## tetragonal AgReO<sub>2</sub>F<sub>4</sub> (space group P-42<sub>1</sub>m)
r2SCAN+rVV10 results
conduction-band effective mass: 16.00 m_e

## monoclinic TaO(PO<sub>4</sub>) (space group Cc)
DFT (r2SCAN) results
conduction-band effective mass: 1.00 m_e

## rhombohedral CsKPb<sub>2</sub>Cl<sub>6</sub> (space group R3)
r2SCAN+rVV10 results
conduction-band effective mass: 1.10 m_e

## cubic Na<sub>6</sub>VF<sub>8</sub> (space group Fm-3m)
r2SCAN+U results
conduction-band effective mass: 0.59 m_e

## triclinic C<sub>2</sub>H<sub>8</sub>N<sub>4</sub>O<sub>4</sub>S<sub>2</sub> (space group P-1)
r2SCAN+rVV10 results
conduction-band effective mass: 1.90 m_e

## Ag2TeSeS2 (space group Cc)
DFT (r2SCAN) results
conduction-band effective mass: 0.51 m_e

## FrPaTe3 (space group Pm-3m)
r2SCAN+rVV10 results
conduction-band effective mass: 7.80 m_e

## triclinic Li<sub>2</sub>VWO<sub>6</sub> (space group P1)
r2SCAN+U results
conduction-band effective mass: 3.10 m_e

## triclinic MnBr<sub>3</sub> (space group P-1)
r2SCAN+U+rVV10 results
conduction-band effective mass: 2.70 m_e

## monoclinic AgHgPuO<sub>5</sub> (space group C2/c)
DFT (r2SCAN) results
conduction-band effective mass: 3.70 m_e

## monoclinic C<sub>13</sub>H<sub>9</sub>CoN<sub>5</sub>O<sub>5</sub> (space group C2/c)
r2SCAN+rVV10 results
conduction-band effective mass: 13.00 m_e

## tetragonal Nb<sub>2</sub>NiRuSn<sub>2</sub> (space group I-42d)
DFT (r2SCAN) results
conduction-band effective mass: 0.79 m_e

## monoclinic Li<sub>2</sub>Be<sub>2</sub>O<sub>3</sub> (space group C2/c)
DFT (r2SCAN) results
conduction-band effective mass: 0.74 m_e

## trigonal PaPuMoO<sub>6</sub> (space group P-31c)
DFT (r2SCAN) results
conduction-band effective mass: 3.50 m_e

## CuAsSe2 (space group Pna21)
DFT (r2SCAN) results
conduction-band effective mass: 0.72 m_e

## orthorhombic CsHgPdF<sub>5</sub> (space group Imma)
DFT (r2SCAN) results
conduction-band effective mass: 1.60 m_e